## CuHfNS in R-3m, (11-20) surface, 9.0 Å film
DFT (LDA) results
electron affinity: 4.53 eV

## hexagonal K3Bi in P63/mmc, Te substituting for Bi, 1 in 6
DFT (LDA) results
remark: doubtful
net spin moment of the cell: 0.002 μB
largest spin moment on one atom: 0.000 μB